Computed values

compound, space group, case, method, remark, result
AuSnBi, "F-43m, #216", -, PBEsol, -, calculated E_gap 0.00 eV
Y4FeGa12, "Im-3m, #229", "neutral Y interstitial, 34-atom cell, μ_i = μ_i(pure element)", r2SCAN+rVV10, doubtful: it includes the strain energy of another functional's geometry, defect formation energy 2.43 eV